Simulation summary

- H_i defect in amorphous In-Sn oxide, cation ratio In:Sn = 5:1, charge -1, with H bonded to In at 1.78 Å, In at 2.24 Å, and 2.53 Å from the nearest O: r2SCAN (remark: a learned potential made the glass; this method's wavenumbers just missed their lab check) highest harmonic wavenumber of H 1622 cm-1, Bader charge of H -0.42 e
- H_i defect in amorphous In-Mg oxide, cation ratio In:Mg = 5:1, charge -1, with H bonded to In at 1.81 Å, In at 2.11 Å, In at 2.22 Å, and 2.46 Å from the nearest O: r2SCAN (remark: a learned potential made the glass; this method's wavenumbers just missed their lab check) highest harmonic wavenumber of H 1505 cm-1, Bader charge of H -0.44 e
- one H atom captured in an O vacancy in a-InHfZnO_x (In:Hf:Zn = 3:1:2), charge -1, with H bonded to Hf at 1.94 Å, Hf at 1.97 Å, and 2.38 Å from the nearest O: r2SCAN (remark: a learned potential made the glass; this method's wavenumbers just missed their lab check) highest harmonic wavenumber of H 1795 cm-1, Bader charge of H -0.60 e
- one H atom captured in an O vacancy in a-AlSnZnO_x (Al:Sn:Zn = 1:2:4), charge +1, with H bonded to Zn at 1.78 Å, Sn at 1.93 Å, and 2.64 Å from the nearest O: r2SCAN (remark: a learned potential made the glass; this method's wavenumbers just missed their lab check) highest harmonic wavenumber of H 1262 cm-1, Bader charge of H -0.48 e
- H_i defect in amorphous In-W oxide, cation ratio In:W = 5:1, charge -1, with H bonded to In at 1.87 Å, In at 1.97 Å, and 2.57 Å from the nearest O: r2SCAN (remark: a learned potential made the glass; this method's wavenumbers just missed their lab check) highest harmonic wavenumber of H 1461 cm-1, Bader charge of H -0.44 e